Calculated properties

| Formula | Space group | Functional | Formation energy per atom [eV atom⁻¹] | experimental value |
|---|---|---|---|---|
| Os2Si3 | Pbcn | DFT (r2SCAN) | -0.45 | formation enthalpy -49.5 kcal/mol (298 K) |